First-principles data

When Pca21-phase ZrO2 doped with 6.25% Gd and 6.25% Sc (cation-site basis) and containing 3.12% compensating O vacancies (O-site basis) (stress-free, one quasi-random Zr28Gd2Sc2O62 cell, single domain, axis 1 the long one and 3 along the polarization as counted from fluorite) is calculated with r2SCAN+rVV10 (remark: a more distorted form of the stress-free polar phase is lower), the frozen-ion piezoelectric constant e33 is 0.55 C/m2, the ion-relaxation contribution to e33 is -1.77 C/m2 and the C33 (clamped-ion) is 415 GPa. We ran r2SCAN+rVV10 on wurtzite AlN containing 8.33 at.% scandium relative to total cations ((0001) film at -1% biaxial strain, one quasi-random Al44Sc4N48 cell, single domain) and found that its frozen-ion piezoelectric constant e33 is -0.52 C/m2, its ion-relaxation contribution to e33 is 2.04 C/m2 and its C33 (clamped-ion) is 462 GPa. We ran r2SCAN+rVV10 on polar orthorhombic (Pca21) ZrO2 with Nd on 12.5% of the cation sites and compensating vacancies on 3.12% of the O sites (stress-free, one quasi-random Zr28Nd4O62 cell, single domain, axis 1 the long one and 3 along the polarization as counted from fluorite) (remark: the polar phase is strongly distorted) and found that its frozen-ion piezoelectric constant e33 is 0.41 C/m2, its ion-relaxation contribution to e33 is -0.40 C/m2 and its C33 (clamped-ion) is 427 GPa. When polar orthorhombic (Pca21) Hf0.5Zr0.5O2 with Ti on 6.25% of the cation sites ((001) film at -2% biaxial strain, one quasi-random Hf15Zr15Ti2O64 cell, single domain, axis 1 the long one and 3 along the polarization as counted from fluorite) is calculated with r2SCAN+rVV10, the frozen-ion piezoelectric constant e33 is 0.69 C/m2, the ion-relaxation contribution to e33 is -1.56 C/m2 and the C33 (clamped-ion) is 453 GPa. We ran r2SCAN+rVV10 on wurtzite AlN with In on 16.7% of the cation sites, with the dopants filling whole columns along c (stress-free, Al40In8N48 cell, single domain) and found that its frozen-ion piezoelectric constant e33 is -0.51 C/m2, its ion-relaxation contribution to e33 is 1.95 C/m2 and its C33 (clamped-ion) is 450 GPa. We ran r2SCAN+rVV10 on Pca21-phase ZrO2 doped with 6.25% Gd and 6.25% Ga (cation-site basis) and containing 3.12% compensating O vacancies (O-site basis) (stress-free, one quasi-random Zr28Gd2Ga2O62 cell, single domain, axis 1 the long one and 3 along the polarization as counted from fluorite) (remark: functionals disagree widely) and found that its frozen-ion piezoelectric constant e33 is 0.54 C/m2 and its ion-relaxation contribution to e33 is -1.53 C/m2. We ran r2SCAN+rVV10 on wurtzite GaN containing 25 at.% scandium relative to total cations (stress-free, one quasi-random Ga36Sc12N48 cell, single domain) and found that its frozen-ion piezoelectric constant e33 is -0.88 C/m2, its ion-relaxation contribution to e33 is 2.40 C/m2 and its C33 (clamped-ion) is 383 GPa. We ran r2SCAN+rVV10 on Ca/Zr co-substituted wurtzite Al0.75Sc0.25N with cation-site fractions of 4.17% Ca and 4.17% Zr (stress-free, one quasi-random Al32Sc12Zr2Ca2N48 cell, single domain) and found that its frozen-ion piezoelectric constant e33 is -0.50 C/m2, its ion-relaxation contribution to e33 is 2.81 C/m2 and its C33 (clamped-ion) is 369 GPa. We ran r2SCAN+rVV10 on vacancy-compensated Ca-doped wurtzite AlN (Ca on 12.5% of cation sites, vacancies on 4.17% of N sites) (stress-free, one quasi-random Al42Ca6N46 cell, single domain) and found that its frozen-ion piezoelectric constant e33 is -0.34 C/m2, its ion-relaxation contribution to e33 is 2.03 C/m2 and its C33 (clamped-ion) is 406 GPa. We ran r2SCAN+rVV10 on wurtzite AlN containing 25 at.% antimony relative to total cations (stress-free, one quasi-random Al36Sb12N48 cell, single domain) and found that its frozen-ion piezoelectric constant e33 is -0.78 C/m2, its ion-relaxation contribution to e33 is 0.96 C/m2 and its C33 (clamped-ion) is 393 GPa. When wurtzite GaN with Lu on 8.33% of the cation sites (stress-free, one quasi-random Ga44Lu4N48 cell, single domain) is calculated with r2SCAN+rVV10, the frozen-ion piezoelectric constant e33 is -0.86 C/m2, the ion-relaxation contribution to e33 is 1.90 C/m2 and the C33 (clamped-ion) is 431 GPa. We ran r2SCAN+rVV10 on wurtzite AlN alloyed with B at 16.7% of cation sites, with B filling contiguous (0001) planes in turn (stress-free, Al40B8N48 cell, single domain) and found that its frozen-ion piezoelectric constant e33 is -0.47 C/m2, its ion-relaxation contribution to e33 is 2.06 C/m2 and its C33 (clamped-ion) is 516 GPa. When wurtzite ZnO containing 50 at.% magnesium relative to total cations ((0001) film at -3% biaxial strain, one quasi-random Zn24Mg24O48 cell, single domain) is calculated with r2SCAN+rVV10, the frozen-ion piezoelectric constant e33 is -0.47 C/m2, the ion-relaxation contribution to e33 is 1.56 C/m2 and the C33 (clamped-ion) is 334 GPa. We ran r2SCAN+rVV10 on Li/Ti co-substituted wurtzite GaN with cation-site fractions of 2.08% Li and 4.17% Ti (stress-free, one quasi-random Ga45Ti2LiN48 cell, single domain) and found that its frozen-ion piezoelectric constant e33 is -0.89 C/m2, its ion-relaxation contribution to e33 is 1.73 C/m2 and its C33 (clamped-ion) is 451 GPa. When wurtzite GaN with compensating vacancies on 2.08% of the cation sites and compensating vacancies on 2.08% of the N sites (stress-free, Ga47N47 cell, single domain) is calculated with r2SCAN+rVV10, the frozen-ion piezoelectric constant e33 is -0.81 C/m2, the ion-relaxation contribution to e33 is 1.57 C/m2 and the C33 (clamped-ion) is 438 GPa. We ran r2SCAN+rVV10 on Mg/Si co-substituted wurtzite GaN with cation-site fractions of 12.5% Mg and 12.5% Si (stress-free, one quasi-random Ga36Mg6Si6N48 cell, single domain) and found that its frozen-ion piezoelectric constant e33 is -0.75 C/m2, its ion-relaxation contribution to e33 is 1.63 C/m2 and its C33 (clamped-ion) is 462 GPa. We ran r2SCAN+rVV10 on wurtzite AlN containing 16.7 at.% gadolinium relative to total cations ((0001) film at +2% biaxial strain, one quasi-random Al40Gd8N48 cell, single domain) and found that its frozen-ion piezoelectric constant e33 is -0.43 C/m2, its ion-relaxation contribution to e33 is 2.39 C/m2 and its C33 (clamped-ion) is 386 GPa. When wurtzite Al0.83Sc0.17N with Lu on 12.5% of the cation sites (stress-free, one quasi-random Al34Sc8Lu6N48 cell, single domain) is calculated with r2SCAN+rVV10, the frozen-ion piezoelectric constant e33 is -0.49 C/m2, the ion-relaxation contribution to e33 is 2.79 C/m2 and the C33 (clamped-ion) is 376 GPa. When Sn-alloyed polar Pca2₁ ZrO2 with Sn on 18.8% of cation sites (stress-free, one quasi-random Zr26Sn6O64 cell, single domain, axis 1 the long one and 3 along the polarization as counted from fluorite) is calculated with r2SCAN+rVV10, the frozen-ion piezoelectric constant e33 is 0.57 C/m2, the ion-relaxation contribution to e33 is -3.40 C/m2 and the C33 (clamped-ion) is 424 GPa. We ran r2SCAN+rVV10 on In,Ta-codoped polar orthorhombic ZrO2 (Pca2₁) with 6.25% In and 6.25% Ta on the cation sites (stress-free, one quasi-random Zr28In2Ta2O64 cell, single domain, axis 1 the long one and 3 along the polarization as counted from fluorite) and found that its frozen-ion piezoelectric constant e33 is 0.65 C/m2, its ion-relaxation contribution to e33 is -2.34 C/m2 and its C33 (clamped-ion) is 423 GPa. We ran r2SCAN+rVV10 on wurtzite Al0.75Sc0.25N containing 16.7 at.% lanthanum relative to total cations ((0001) film at +3% biaxial strain, one quasi-random Al28Sc12La8N48 cell, single domain) and found that its frozen-ion piezoelectric constant e33 is -0.46 C/m2, its ion-relaxation contribution to e33 is 3.05 C/m2 and its C33 (clamped-ion) is 313 GPa. We ran r2SCAN+rVV10 on wurtzite AlN with Sr on 8.33% of the cation sites and Hf on 8.33% of the cation sites (stress-free, one quasi-random Al40Sr4Hf4N48 cell, single domain) and found that its frozen-ion piezoelectric constant e33 is -0.49 C/m2, its ion-relaxation contribution to e33 is 1.97 C/m2 and its C33 (clamped-ion) is 419 GPa. When Y,Nb-codoped polar orthorhombic ZrO2 (Pca2₁) with 3.12% Y and 3.12% Nb on the cation sites (stress-free, one quasi-random Zr30YNbO64 cell, single domain, axis 1 the long one and 3 along the polarization as counted from fluorite) is calculated with r2SCAN+rVV10, the frozen-ion piezoelectric constant e33 is 0.66 C/m2, the ion-relaxation contribution to e33 is -2.36 C/m2 and the C33 (clamped-ion) is 421 GPa. When Y,Nb-codoped polar orthorhombic ZrO2 (Pca2₁) with 6.25% Y and 6.25% Nb on the cation sites ((001) film at +2% biaxial strain, one quasi-random Zr28Y2Nb2O64 cell, single domain, axis 1 the long one and 3 along the polarization as counted from fluorite) is calculated with r2SCAN+rVV10, the frozen-ion piezoelectric constant e33 is 0.61 C/m2, the ion-relaxation contribution to e33 is -3.07 C/m2 and the C33 (clamped-ion) is 405 GPa. We ran r2SCAN+rVV10 on polar Pca2₁ HfO2 containing Gd on 6.25% of cation sites together with compensating O-site vacancies on 1.56% of O sites ((111) film at +1% biaxial strain, one quasi-random Hf30Gd2O63 cell, single domain, axis 1 the long one and 3 along the polarization as counted from fluorite) and found that its frozen-ion piezoelectric constant e33 is 0.57 C/m2, its ion-relaxation contribution to e33 is -1.91 C/m2 and its C33 (clamped-ion) is 432 GPa. We ran r2SCAN+rVV10 on wurtzite GaN with Lu on 16.7% of the cation sites (stress-free, one quasi-random Ga40Lu8N48 cell, single domain) and found that its frozen-ion piezoelectric constant e33 is -0.85 C/m2, its ion-relaxation contribution to e33 is 2.11 C/m2 and its C33 (clamped-ion) is 401 GPa. When Ca/Ti co-substituted wurtzite GaN with cation-site fractions of 4.17% Ca and 4.17% Ti (stress-free, one quasi-random Ga44Ca2Ti2N48 cell, single domain) is calculated with r2SCAN+rVV10, the frozen-ion piezoelectric constant e33 is -0.89 C/m2, the ion-relaxation contribution to e33 is 1.77 C/m2 and the C33 (clamped-ion) is 435 GPa. When polar Pca2₁ ZrO2 containing Sr on 6.25% of cation sites together with compensating O-site vacancies on 3.12% of O sites ((001) film at 0% biaxial strain, one quasi-random Zr30Sr2O62 cell, single domain, axis 1 the long one and 3 along the polarization as counted from fluorite) is calculated with r2SCAN+rVV10, the frozen-ion piezoelectric constant e33 is 0.55 C/m2, the ion-relaxation contribution to e33 is -2.14 C/m2 and the C33 (clamped-ion) is 399 GPa. We ran r2SCAN+rVV10 on polar Pca2₁ HfO2 containing Ca on 3.12% of cation sites together with compensating O-site vacancies on 1.56% of O sites ((001) film at 0% biaxial strain, one quasi-random Hf31CaO63 cell, single domain, axis 1 the long one and 3 along the polarization as counted from fluorite) and found that its frozen-ion piezoelectric constant e33 is 0.58 C/m2, its ion-relaxation contribution to e33 is -1.88 C/m2 and its C33 (clamped-ion) is 444 GPa. We ran r2SCAN+rVV10 on polar Pca2₁ Hf0.5Zr0.5O2 containing Gd on 12.5% of cation sites together with compensating O-site vacancies on 3.12% of O sites ((111) film at +2% biaxial strain, one quasi-random Hf14Zr14Gd4O62 cell, single domain, axis 1 the long one and 3 along the polarization as counted from fluorite) (remark: the polar phase is strongly distorted; functionals disagree widely) and found that its frozen-ion piezoelectric constant e33 is 0.47 C/m2 and its ion-relaxation contribution to e33 is -0.91 C/m2. When Sr/Zr co-substituted wurtzite GaN with cation-site fractions of 25% Sr and 25% Zr (stress-free, one quasi-random Ga24Sr12Zr12N48 cell, single domain) is calculated with r2SCAN+rVV10, the frozen-ion piezoelectric constant e33 is -0.72 C/m2, the ion-relaxation contribution to e33 is 2.33 C/m2 and the C33 (clamped-ion) is 294 GPa. When Zn/Si co-substituted wurtzite AlN with cation-site fractions of 16.7% Zn and 16.7% Si ((0001) film at 0% biaxial strain, one quasi-random Al32Zn8Si8N48 cell, single domain) is calculated with r2SCAN+rVV10, the frozen-ion piezoelectric constant e33 is -0.56 C/m2, the ion-relaxation contribution to e33 is 1.75 C/m2 and the C33 (clamped-ion) is 492 GPa.